First-principles data

- Li4Ca3Si2N6 in C2/c: HSE06 hybrid DFT theoretical Eg (direct) 3.98 eV
- Cs2Zn2BeTe4 in Ibam: HSE06 hybrid DFT theoretical Eg (direct) 2.82 eV, theoretical SOC-corrected band gap 2.48 eV
- Zn7Al22O40 in C2: HSE06 hybrid DFT theoretical Eg (direct) 5.78 eV
- SnCl2 in P-3m1: HSE06+D3 theoretical Eg (direct) 3.37 eV, theoretical SOC-corrected band gap 2.71 eV, mass density 3.58 g/cm³, decomposition energy ΔEd (compound minus competing phases) 93 meV atom⁻¹ [experiment: SnCl2 (Pnma): band gap = 3.9 eV; SnCl2 (orthorhombic, Pnma): density = 3.95 g/cm³ (298 K)]
- HgOS in P1: HSE06 hybrid DFT theoretical Eg (direct) 2.85 eV
- Sr2InAsO6 in P21/c: HSE06 hybrid DFT theoretical Eg (direct) 2.89 eV, theoretical SOC-corrected band gap 2.89 eV
- beryllium tungstate in F-43m: HSE06 hybrid DFT theoretical Eg (direct) 6.62 eV, theoretical SOC-corrected band gap 6.27 eV
- Rb2SeS4 in C2: HSE06+D3 theoretical Eg (direct) 2.34 eV, mass density 2.98 g/cm³